DFT results

Q: What does DFT-PBEsol give for h-ScN?
A: The GH is 70.64 GPa, the modulus of elasticity (Hill average) is 186.3 GPa, the ν (Hill average) is 0.319, the longitudinal sound velocity vl (polycrystalline) is 8.464 km/s and the transverse sound velocity vt of the polycrystalline aggregate is 4.364 km/s.

Task: estimate the PET-OMat-S (machine-learned potential) result for SnC in P6₃mc (+1.5% axial strain in the [11̄00] direction).
Answer: mean atomic volume 16.6 Å³ per atom

Task: estimate the DFT-r2SCAN result for TaNb₃C₂N₂ in I4/mmm ((001) plane strained biaxially by -1.5%, remaining dimensions unchanged).
Answer: near-Fermi-level density of states (DOS, window half-width ≈ 0.2 eV) 0.381 states/eV per atom, elastic strain energy 13.56 meV per atom and mean in-plane stress σ∥ (positive = tensile) -13.82 GPa

Q: What does DFT-r2SCAN give for B₅P₃Sb₂ in R3m?
A: The mean atomic volume is 14.2 Å³ per atom.

Task: estimate the SevenNet-0 (machine-learned potential) result for Mg2TiSiO6 in R3.
Answer: frequency of the lowest Γ-point optical mode (negative values denote imaginary frequencies) 196.7 cm⁻¹

Q: What does DFT-PBEsol give for HfNbO₄ in P4̄m2?
A: The frequency of the lowest Γ-point optical mode (negative values denote imaginary frequencies) is 60.23 cm⁻¹.

Q: What does DFT-PBE give for CdZnO2 in R3m?
A: The mean atomic volume is 14.6 Å³ per atom.

Task: estimate the DFT-PBE result for In₂GaNAs₂ in Imm2 ((010) in-plane biaxial strain of +1.6%).
Answer: cell length a 3.984 Å, lattice parameter b 12.12 Å, length of lattice vector c 5.699 Å, calculated density 5.592 g/cm³, mean nearest-neighbour distance 2.305 Å and smallest first-neighbour distance of indium 2.204 Å

Task: estimate the PBE+D3 result for Al₃PAs₂ in Cc.
Answer: hole effective mass (harmonic mean over directions) 0.278 m0

Q: What does DFT-PBEsol give for Ba₂TiNbO₆ in P4/mmm (at 2.5 GPa)?
A: The near-Fermi-level density of states (DOS, window half-width ≈ 0.2 eV) is 0.194 states/eV per atom.

Q: What does DFT-PBE give for In3AlP4 in Pmm2?
A: The cell length a is 4.127 Å, the lattice parameter b is 8.265 Å, the length of lattice vector c is 5.835 Å, the calculated density is 4.133 g/cm³ and the mean nearest-neighbour distance is 2.480 Å.

Task: estimate the DFT (LDA) result for Zn₃SeTe₂ in P3m1.
Answer: conduction-band effective mass 0.08 m0

Task: estimate the DFT-PBEsol result for PtGa4 in Fmmm.
Answer: calculated bandgap energy 0.00 eV

Q: What does DFT (LDA) give for Ba₂SnPbO₆ in P4/mmm (at 2.5 GPa)?
A: The mean atomic volume is 14.5 Å³ per atom.

Task: estimate the WC result for TaAl12 in Im-3.
Answer: calculated bandgap energy 0.00 eV

Q: What does SevenNet-l3i5+D3(BJ) (machine-learned potential) give for Cu₂InGaO₄ in P6̄m2?
A: The elastic constant C44 is 24.54 GPa.

Q: What does GFN1-xTB (tight binding) give for RuCo₃Si₈ in C2/m?
A: The frequency of the lowest Γ-point optical mode (negative values denote imaginary frequencies) is -43.68 cm⁻¹.

Q: What does PBE+D4 give for cubic perovskite CsCdF3 in Pm-3m?
A: The frequency of the lowest Γ-point optical mode (negative values denote imaginary frequencies) is 77.51 cm⁻¹, the average ε∞ is 2.604, the mean long-wavelength refractive index is 1.614 and the birefringence n∥ − n⊥ relative to the optic axis is 0.000.

Q: What does PBE+D3(BJ) give for ordered SnS₁.₅Se₀.₅ in P3m1?
A: The frequency of the lowest Γ-point optical mode (negative values denote imaginary frequencies) is 29.76 cm⁻¹.

Q: What does DFT-PBEsol give for Mg₂SnSe₃ in Immm (at the lattice parameters of Mg₂SnS₃) (remark: without LO-TO splitting)?
A: The maximum zone-center phonon frequency (no LO-TO splitting) is 295 cm⁻¹.

Q: What does DFT-r2SCAN give for BaVN₂O₈ in C2/m?
A: The max. atomic spin moment ms is 1.040 μB.

Task: estimate the DFT-PBE result for CdHg₃Zn₂S₆ in P3m1.
Answer: bulk modulus 55 GPa

Task: estimate the r2SCAN+D3(BJ) result for PbZnSSe in P4/mmm.
Answer: near-Fermi-level density of states (DOS, window half-width ≈ 0.2 eV) 0.187 states/eV per atom and mean magnitude of the group velocity on the Fermi surface 7.290 10⁵ m/s

Task: estimate the PET-MAD-S 1.6 (machine-learned potential) result for Ga₂AlAsSb₂ in Imm2.
Answer: mean atomic volume 26.9 Å³ per atom